DFT results

| Compound | Case | Functional | Remark | Result |
|---|---|---|---|---|
| amorphous In-Ga-Zn oxide (In:Ga:Zn = 3:2:1) | O atom (bonded to 3 In and 1 Zn; 2.37 Å from the defect) at an O vacancy holding one H (charge -1; as H on metal; the missing O was bonded to 2 In, 1 Ga and 1 Zn; nearest metals Zn at 1.8 Å, Ga at 2.0 Å, In at 2.2 Å, In at 2.6 Å and In at 3.3 Å) | HSE06 on r²SCAN geometries | such values missed their lab check; a learned potential made the glass; it may ionize in a larger cell; metals trap two of the electrons, and in HSE06 such forms are almost never as stable as charge +1; includes a lasting rearrangement of the glass | ¹⁷O quadrupolar coupling constant C_Q -2.55 MHz |
| non-crystalline In-Ga oxide of metal composition In:Ga = 1:2 | O atom (bonded to 2 In and 1 Ga; 3.97 Å from the defect) at an O vacancy holding one H (charge -1; as H on metal; the missing O was bonded to 2 In and 2 Ga; nearest metals In at 1.8 Å, Ga at 2.0 Å, In at 2.1 Å, Ga at 2.5 Å and Ga at 3.7 Å) | HSE06 on r²SCAN geometries | such values missed their lab check; a learned potential made the glass; metals trap two of the electrons, and in HSE06 such forms are almost never as stable as charge +1 | ¹⁷O quadrupolar coupling constant C_Q 4.56 MHz |
| amorphous phase of In-Ga-Zn-O with 5:1:6 cation stoichiometry | O atom (of a hydroxyl; neighbours Zn at 1.99 Å (which has 5 O), Zn at 2.05 Å (4 O); H at 0.969 Å; 0.97 Å from the defect) at interstitial H (charge -1; as a hydroxyl; nearest metals Zn at 2.3 Å, Zn at 2.4 Å, Zn at 2.5 Å, In at 2.5 Å and Zn at 2.8 Å) | DFT (r2SCAN) | such values missed their lab check; a learned potential made the glass; it may ionize in a larger cell; metals trap two of the electrons, and in HSE06 such forms are almost never as stable as charge +1 | ¹⁷O quadrupolar coupling constant C_Q -6.39 MHz; electric-field-gradient (EFG) asymmetry η 0.63 |
| non-crystalline In-Ga oxide of metal composition In:Ga = 1:1 | O atom (bonded to 2 In and 1 Ga; 3.35 Å from the defect) at an O vacancy (charge 0; the missing O was bonded to 1 In and 2 Ga; nearest metals In at 1.5 Å, Ga at 1.8 Å, Ga at 2.5 Å, Ga at 3.0 Å and Ga at 3.6 Å) | LAK on r²SCAN geometries | such values missed their lab check; a learned potential made the glass | ¹⁷O quadrupolar coupling constant C_Q 3.96 MHz |
| amorphous phase of In-Ga-Zn-O with 1:3:6 cation stoichiometry | O atom (bonded to 1 In, 1 Ga and 2 Zn; to 1 In, 1 Ga and 1 Zn without the defect; 3.22 Å from the defect) at an O vacancy holding one H (charge -1; as H on metal; the missing O was bonded to 1 In, 1 Ga and 2 Zn; nearest metals Zn at 1.5 Å, Ga at 1.7 Å, Zn at 2.0 Å, In at 2.6 Å and Ga at 3.5 Å) | LAK on r²SCAN geometries | such values missed their lab check; a learned potential made the glass; metals trap two of the electrons, and in HSE06 such forms are almost never as stable as charge +1 | ¹⁷O quadrupolar coupling constant C_Q 3.15 MHz |
| amorphous phase of In-Ga-Zn-O with 1:2:1 cation stoichiometry | O atom (bonded to 1 In, 1 Ga and 1 Zn at 1.81 to 2.11 Å) (the higher in coupling of 2 such), defect-free, quenched sample 7 | LAK on r²SCAN geometries | such values missed their lab check; a learned potential made the glass | ¹⁷O quadrupolar coupling constant C_Q 4.94 MHz |
| amorphous phase of In-Ga-Zn-O with 2:1:3 cation stoichiometry | O atom (bonded to 1 In and 2 Zn; 3.87 Å from the defect) at an O vacancy holding one H (charge +1; as H on metal; the missing O was bonded to 3 In; nearest metals In at 2.1 Å, In at 2.2 Å, In at 2.6 Å, Ga at 2.7 Å and Ga at 3.2 Å) | LAK on r²SCAN geometries | such values missed their lab check; a learned potential made the glass | ¹⁷O quadrupolar coupling constant C_Q 3.51 MHz |
| non-crystalline In-Ga oxide of metal composition In:Ga = 1:5 | O atom (bonded to 1 In and 2 Ga at 1.85 to 2.02 Å), defect-free, quenched sample 8 | r²SCAN with semicore states | such values missed their lab check; a learned potential made the glass | ¹⁷O quadrupolar coupling constant C_Q 5.41 MHz |
| amorphous In-Ga-Zn oxide (In:Ga:Zn = 1:1:2) | O atom (bonded to 1 In, 1 Ga and 2 Zn at 1.85 to 2.31 Å), defect-free, quenched sample 8 | LAK on r²SCAN geometries | such values missed their lab check; a learned potential made the glass | ¹⁷O quadrupolar coupling constant C_Q -3.20 MHz |
| amorphous In₂O₃ | O atom (bonded to 4 In; 3.06 Å from the defect) at an O vacancy holding two H (charge +2; as one H on metal and a hydroxyl; the missing O was bonded to 4 In; nearest metals In at 2.0 Å, In at 2.3 Å, In at 2.4 Å, In at 2.9 Å and In at 4.0 Å) | HSE06 on r²SCAN geometries | such values missed their lab check; a learned potential made the glass; the sign means little, as η is near 1 | ¹⁷O quadrupolar coupling constant C_Q 3.26 MHz |
| amorphous InGaZnO4 | O atom (bonded to 1 In, 1 Ga and 1 Zn; 2.62 Å from the defect) at an O vacancy with one H 4.1 Å away (charge -1; as H on metal; the missing O was bonded to 2 Ga and 1 Zn; the metals nearest to the vacant site are In at 2.0 Å, In at 2.1 Å, In at 2.4 Å, Ga at 2.8 Å and Ga at 3.5 Å) | HSE06 on r²SCAN geometries | such values missed their lab check; a learned potential made the glass; it may ionize in a larger cell; metals trap two of the electrons, and in HSE06 such forms are almost never as stable as charge +1 | ¹⁷O quadrupolar coupling constant C_Q 6.35 MHz |
| amorphous phase of In-Ga-Zn-O with 1:4:1 cation stoichiometry | O atom (bonded to 1 In, 2 Ga and 1 Zn; 3.05 Å from the defect) at an O vacancy holding one H (charge +1; as H on metal; the missing O was bonded to 1 In and 3 Ga; nearest metals Ga at 1.9 Å, Ga at 2.1 Å, Ga at 2.5 Å, In at 2.5 Å and Ga at 3.2 Å) | HSE06 on r²SCAN geometries | such values missed their lab check; a learned potential made the glass | ¹⁷O quadrupolar coupling constant C_Q 2.82 MHz |
| non-crystalline In-Zn oxide of metal composition In:Zn = 2:1 | O atom (bonded to 2 In and 2 Zn; 3.77 Å from the defect) at an O vacancy holding two H (charge +2; as one H on metal and a hydroxyl; the missing O was bonded to 3 In and 1 Zn; nearest metals In at 2.1 Å, In at 2.1 Å, In at 2.6 Å, Zn at 2.9 Å and In at 3.2 Å) | LAK on r²SCAN geometries | such values missed their lab check; a learned potential made the glass | ¹⁷O quadrupolar coupling constant C_Q 1.37 MHz |
| non-crystalline In-Zn oxide of metal composition In:Zn = 1:1 | O atom (bonded to 2 In and 2 Zn; 2.59 Å from the defect) at interstitial H (charge -1; as H on metal; nearest metals Zn at 1.7 Å, Zn at 1.7 Å, Zn at 2.1 Å, In at 3.4 Å and Zn at 3.5 Å) | HSE06 on r²SCAN geometries | such values missed their lab check; a learned potential made the glass; usually not the lowest form at this charge; includes a lasting rearrangement of the glass | ¹⁷O quadrupolar coupling constant C_Q -3.41 MHz |
| amorphous In-Ga-Zn oxide (In:Ga:Zn = 2:3:1) | O atom (bonded to 2 In, 1 Ga and 1 Zn; 2.76 Å from the defect) at an O vacancy with one H 6.0 Å away (charge -1; as H on metal; the missing O was bonded to 1 In and 2 Ga; the metals nearest to the vacant site are In at 2.0 Å, Zn at 2.3 Å, Ga at 2.5 Å, Ga at 3.0 Å and In at 3.1 Å) | LAK on r²SCAN geometries | such values missed their lab check; a learned potential made the glass; it may ionize in a larger cell; metals trap two of the electrons, and in HSE06 such forms are almost never as stable as charge +1 | ¹⁷O quadrupolar coupling constant C_Q 3.02 MHz |
| non-crystalline In-Zn oxide of metal composition In:Zn = 1:3 | O atom (bonded to 1 In and 3 Zn; 3.08 Å from the defect) at interstitial H (charge +1; as a hydroxyl; nearest metals Zn at 2.3 Å, In at 2.5 Å, In at 2.5 Å, In at 2.7 Å and In at 2.8 Å) | DFT (r2SCAN) | such values missed their lab check; a learned potential made the glass; the sign means little, as η is near 1 | ¹⁷O quadrupolar coupling constant C_Q 1.59 MHz; electric-field-gradient (EFG) asymmetry η 0.98 |
| non-crystalline In-Ga oxide of metal composition In:Ga = 2:1 | O atom (bonded to 2 In and 1 Ga; 3.38 Å from the defect) at an O vacancy with one H 2.8 Å away (charge -1; as H on metal; the missing O was bonded to 2 In and 2 Ga; the metals nearest to the vacant site are In at 1.8 Å, Ga at 1.9 Å, In at 2.2 Å, Ga at 2.5 Å and Ga at 3.6 Å) | LAK on r²SCAN geometries | such values missed their lab check; a learned potential made the glass; metals trap two of the electrons, and in HSE06 such forms are almost never as stable as charge +1; includes a lasting rearrangement of the glass | ¹⁷O quadrupolar coupling constant C_Q 4.23 MHz |
| amorphous phase of In-Ga-Zn-O with 3:1:1 cation stoichiometry | O atom (bonded to 2 In, 1 Ga and 1 Zn; to 1 In, 1 Ga and 1 Zn without the defect; 2.83 Å from the defect) at an O vacancy holding one H (charge -1; as H on metal; the missing O was bonded to 2 In and 2 Zn; nearest metals Zn at 1.7 Å, In at 2.2 Å, Zn at 2.3 Å, In at 2.6 Å and Zn at 3.7 Å) | HSE06 on r²SCAN geometries | such values missed their lab check; a learned potential made the glass; it may ionize in a larger cell; metals trap two of the electrons, and in HSE06 such forms are almost never as stable as charge +1 | ¹⁷O quadrupolar coupling constant C_Q 1.67 MHz |
| non-crystalline Ga-Zn oxide of metal composition Ga:Zn = 5:1 | O atom (bonded to 2 Ga and 1 Zn at 1.82 to 2.06 Å) (the higher in coupling of 2 such), defect-free, quenched sample 4 | r²SCAN with semicore states | such values missed their lab check; a learned potential made the glass | ¹⁷O quadrupolar coupling constant C_Q 4.53 MHz |
| non-crystalline Ga-Zn oxide of metal composition Ga:Zn = 1:5 | O atom (bonded to 1 Ga and 3 Zn; 3.10 Å from the defect) at an O vacancy (charge 0; the missing O was bonded to 4 Zn; nearest metals Zn at 1.5 Å, Zn at 1.8 Å, Zn at 1.9 Å, Zn at 2.5 Å and Zn at 3.3 Å) | HSE06 on r²SCAN geometries | such values missed their lab check; a learned potential made the glass | ¹⁷O quadrupolar coupling constant C_Q 3.81 MHz |
| non-crystalline In-Ga oxide of metal composition In:Ga = 3:1 | O atom (bonded to 2 In and 1 Ga; 2.87 Å from the defect) at an O vacancy holding two H (charge +2; as one H on metal and a hydroxyl; the missing O was bonded to 3 In and 1 Ga; nearest metals Ga at 2.0 Å, In at 2.1 Å, In at 2.2 Å, In at 2.4 Å and In at 3.6 Å) | HSE06 on r²SCAN geometries | such values missed their lab check; a learned potential made the glass | ¹⁷O quadrupolar coupling constant C_Q 6.59 MHz |
| non-crystalline Ga-Zn oxide of metal composition Ga:Zn = 2:1 | O atom (bonded to 2 Ga and 1 Zn at 1.78 to 2.02 Å), defect-free, quenched sample 7 | r²SCAN with semicore states | such values missed their lab check; a learned potential made the glass | ¹⁷O quadrupolar coupling constant C_Q 5.71 MHz |
| amorphous Ga₂O₃ | O atom (bonded to 3 Ga at 1.81 to 2.16 Å), defect-free, quenched sample 7 | LAK on r²SCAN geometries | such values missed their lab check; a learned potential made the glass | ¹⁷O quadrupolar coupling constant C_Q 5.33 MHz |
| non-crystalline In-Zn oxide of metal composition In:Zn = 5:1 | O atom (bonded to 4 In; 3.09 Å from the defect) at interstitial H (charge -1; as a hydroxyl; nearest metals In at 2.7 Å, In at 2.7 Å, In at 2.9 Å, In at 3.3 Å and In at 3.3 Å) | HSE06 on r²SCAN geometries | such values missed their lab check; a learned potential made the glass; metals trap two of the electrons, and in HSE06 such forms are almost never as stable as charge +1; includes a lasting rearrangement of the glass | ¹⁷O quadrupolar coupling constant C_Q 2.72 MHz |
| non-crystalline In-Zn oxide of metal composition In:Zn = 1:5 | O atom (bonded to 2 In and 2 Zn; 3.89 Å from the defect) at interstitial H (charge -1; as H on metal; nearest metals Zn at 1.7 Å, Zn at 1.7 Å, Zn at 2.1 Å, Zn at 2.6 Å and In at 3.1 Å) | DFT (r2SCAN) | such values missed their lab check; a learned potential made the glass; usually not the lowest form at this charge | ¹⁷O quadrupolar coupling constant C_Q -3.29 MHz; electric-field-gradient (EFG) asymmetry η 0.10 |
| amorphous phase of In-Ga-Zn-O with 3:1:2 cation stoichiometry | O atom (neighbours In at 2.06 Å (which has 6 O), Zn at 2.12 Å (5 O), Zn at 2.17 Å (5 O), In at 2.19 Å (4 O); H at 2.17 Å; 2.17 Å from the defect) at an O vacancy with one H 2.3 Å away (charge -1; as H on metal; the missing O was bonded to 3 In and 1 Ga; the metals nearest to the vacant site are Ga at 1.8 Å, In at 2.1 Å, In at 2.3 Å, In at 2.7 Å and Zn at 3.0 Å) | DFT (r2SCAN) | such values missed their lab check; a learned potential made the glass; the structure isn't a minimum in HSE06; it may ionize in a larger cell; metals trap two of the electrons, and in HSE06 such forms are almost never as stable as charge +1; the sign means little, as η is near 1 | ¹⁷O quadrupolar coupling constant C_Q -2.93 MHz; electric-field-gradient (EFG) asymmetry η 0.99 |
| amorphous In-Zn oxide (In:Zn = 1:2) | O atom (bonded to 2 In and 2 Zn at 1.94 to 2.24 Å), defect-free, quenched sample 5 | r²SCAN with semicore states | such values missed their lab check; a learned potential made the glass | ¹⁷O quadrupolar coupling constant C_Q 1.74 MHz |
| non-crystalline Ga-Zn oxide of metal composition Ga:Zn = 1:1 | O atom (bonded to 2 Ga and 1 Zn; 3.40 Å from the defect) at interstitial H (charge +1; as a hydroxyl; nearest metals Ga at 2.4 Å, Zn at 2.6 Å, Ga at 2.7 Å, Zn at 2.9 Å and Ga at 3.1 Å) | DFT (r2SCAN) | such values missed their lab check; a learned potential made the glass | ¹⁷O quadrupolar coupling constant C_Q 5.41 MHz; electric-field-gradient (EFG) asymmetry η 0.35 |
| amorphous phase of In-Ga-Zn-O with 2:1:2 cation stoichiometry | O atom (bonded to 3 In and 1 Ga; 2.75 Å from the defect) at interstitial H (charge -1; as H on metal; nearest metals In at 1.8 Å, Zn at 1.9 Å, Ga at 2.7 Å, Zn at 2.8 Å and In at 3.6 Å) | HSE06 on r²SCAN geometries | such values missed their lab check; a learned potential made the glass; usually not the lowest form at this charge; includes a lasting rearrangement of the glass | ¹⁷O quadrupolar coupling constant C_Q 3.59 MHz |
| amorphous phase of In-Ga-Zn-O with 10:1:1 cation stoichiometry | O atom (bonded to 3 In and 1 Zn; 3.49 Å from the defect) at interstitial H (charge +1; as a hydroxyl; nearest metals Zn at 2.5 Å, In at 2.8 Å, In at 2.9 Å, In at 2.9 Å and In at 3.0 Å) | DFT (r2SCAN) | such values missed their lab check; a learned potential made the glass | ¹⁷O quadrupolar coupling constant C_Q 3.28 MHz; electric-field-gradient (EFG) asymmetry η 0.71 |